First-principles data

orthorhombic B₄Co₅NiSc₂ in #65
functional: RPA@r2SCAN
enthalpy of formation: -0.4 eV atom⁻¹

orthorhombic Hf₃Mg₃Ni₅Pd in #35
functional: SevenNet-l3i5 (machine-learned potential)
enthalpy of formation: -0.4 eV atom⁻¹